clean (0001) surface of ruthenium, C atom (in C2H6N; bonded to 3 H and N; C-N 1.44 Å) of the adsorbed product of the step Ta(NMe2)5 → Ta(NMe2)4* + NMe2*, at a coverage of 0.99/nm² / PBEsol ΔSCF on r2SCAN+rVV10 geometries (remark: its lab check passed, but had no case like this; the product may have lower forms) / BE(C 1s) relative to the Fermi edge with single-line experimental calibration 285.42 eV
bare RuAl (110) substrate, C atom (bonded to 3 H and N, and to Ru of the surface; one of 2 alike) of intact adsorbed Sn(NMe2)4, at a coverage of 1.00/nm² / r2SCAN ΔSCF on r2SCAN+rVV10 geometries (remark: its lab check passed, but had no case like this; partly dissociated, with a bond stretched by over 18%; at best metastable, as a reacted form is lower) / BE(C 1s) relative to the Fermi edge with single-line experimental calibration 285.22 eV